First-principles data

DFT (LDA) run on Al2In4As5Sb (P1), Ge substituting for Al (site 1 of 2), on 1 of 4 sublattice sites (remark: doubtful: it includes the strain energy of another functional's geometry) finished: substitution energy = 1.43 eV
DFT (r2SCAN) run on Zn4TeSe3 (P-43m), P substituting for Te, on 1 of 4 sublattice sites finished: substitution energy = 1.27 eV